formula & case & method & remark & result \\
\hline
TMS-functionalized α-cristobalite SiO$_{2}$(101) with 2.4 O-TMS and 2.4 OH per nm² & C atom (bonded to 3 H and In; one of 3 alike) of intact adsorbed InMe3, coverage 0.61 per nm² & HSE06 ΔSCF on r2SCAN+rVV10 geometries & not checked against measurements; one of several forms of this termination & C 1s XPS chemical shift vs. gas-phase In(CH3)3 (C bonded to 3 H and In) -1.46 eV \\
hydroxylated β-Ga2O3(010), with 5.8 terminal OH and 5.8 bridging OH per nm² & C atom (in C9H24HfN3; bonded to 2 H, N and C; one of 3 alike) of the adsorbed product of the step O-H* + Hf(NEtMe)4 → O-Hf(NEtMe)3* + HNEtMe, coverage 0.73 per nm² & r2SCAN ΔSCF on r2SCAN+rVV10 geometries & not checked against measurements; the product may have lower forms & C 1s binding energy shift relative to C bonded to 2 H, N and C in gas-phase Hf(NEtMe)4 -0.99 eV; initial-state part of the C 1s shift (relative to C bonded to 2 H, N and C in gaseous Hf(NEtMe)4) 0.05 eV; final-state (screening) part of the C 1s shift (relative to C bonded to 2 H, N and C in gaseous Hf(NEtMe)4) -1.04 eV \\
hydroxylated m-HfO$_{2}$(001) slab with 7.6 bridge-bonded OH per nm² of surface & C atom (in C6H18N3Sn; bonded to 3 H and N; C-N 1.48 Å; one of 5 alike) of the adsorbed product of the step O-H* + Sn(NMe2)4 → O-Sn(NMe2)3* + HNMe2, coverage 0.95 per nm² & HSE06 ΔSCF on r2SCAN+rVV10 geometries & not checked against measurements; the product may have lower forms & C 1s XPS peak shift in binding energy, referenced to the C site bonded to 3 H and N in the gas-phase TDMASn precursor -0.78 eV \\
bare α-Al2O3(0001) & C atom (bonded to H and 2 C; one of 5 alike) of intact adsorbed MgCp2, coverage 0.73 per nm² & HSE06 ΔSCF on r2SCAN+rVV10 geometries & not checked against measurements; partly dissociated, with a bond stretched by over 18% & C 1s binding energy shift relative to C bonded to H, 2 C and Mg in gas-phase MgCp2 -1.07 eV \\
Mo(110), with half a layer of O in threefold hollows (2×1) & C atom (bonded to 2 H and 2 C; one of 2 alike) of intact adsorbed butanal, coverage 0.89 per nm² & r2SCAN ΔSCF on r2SCAN+rVV10 geometries & not checked against measurements & core-level C 1s binding-energy shift (relative to C bonded to 2 H and 2 C in gaseous butanal, 1.52 and 1.52 Å from its heavy neighbours, after adding the adsorbate-free surface's work function) -1.43 eV; initial-state part of the C 1s shift (relative to C bonded to 2 H and 2 C in gaseous butanal, 1.52 and 1.52 Å from its heavy neighbours, after adding the adsorbate-free surface's work function) 0.49 eV; final-state (screening) part of the C 1s shift (relative to C bonded to 2 H and 2 C in gaseous butanal, 1.52 and 1.52 Å from its heavy neighbours, after adding the adsorbate-free surface's work function) -1.92 eV \\
bare (100)-oriented germanium surface with asymmetric dimers in a primitive (2×2) pattern & C atom (in C3H8N; bonded to 3 H and N) of the adsorbed product of the step Hf(NEtMe)4 → Hf(NEtMe)3* + NEtMe*, coverage 0.78 per nm² & HSE06 ΔSCF on r2SCAN+rVV10 geometries & not checked against measurements; the product may have lower forms & ΔBE(C 1s) relative to C bonded to 3 H and 1 N in Hf(NEtMe)4(g) -0.63 eV \\
β-Si3N4(0001) with 6.0 NH2 and 6.0 NH per nm² & C atom (in C5HF6O2, which has no bond to the surface; bonded to H and 2 C) of reacted hexafluoroacetylacetone (enol) (split into C5HF6O2 (with no bond to the surface) and H (on N)), coverage 0.67 per nm² & r2SCAN ΔSCF on r2SCAN+rVV10 geometries & not checked against measurements; other products may be lower & C 1s core-electron binding energy shift (ΔCEBE) relative to C bonded to H and 2 C in the free Hhfac molecule -3.56 eV; initial-state part of the C 1s shift (relative to C bonded to H and 2 C in gaseous Hhfac) -2.49 eV; final-state (screening) part of the C 1s shift (relative to C bonded to H and 2 C in gaseous Hhfac) -1.07 eV \\
bare Ru(0001) & C atom (bonded to H, N and 2 C; C-N 1.48 Å, C-C 1.52 to 1.53 Å) of intact adsorbed SiH3(NiPr2), coverage 0.99 per nm² & RPBE ΔSCF on r2SCAN+rVV10 geometries & not checked against measurements; at best metastable, as a reacted form is lower & core-level C 1s binding-energy shift (relative to C bonded to H, N and 2 C in gaseous SiH3(NiPr2), after adding the adsorbate-free surface's work function) -1.08 eV \\
bare TiN(100) & C atom (bonded to H and 2 C, and to Ti of the surface) of intact adsorbed (benzene)(1,3-cyclohexadiene)ruthenium, coverage 0.86 per nm² & RPBE ΔSCF on r2SCAN+rVV10 geometries & not checked against measurements; partly dissociated, with a bond stretched by over 18% & core-level C 1s binding-energy shift (relative to C bonded to H, 2 C and Ru in gaseous Ru(C6H6)(chd), 1.41, 1.42 and 2.24 Å from its heavy neighbours, after adding the adsorbate-free surface's work function) -3.11 eV \\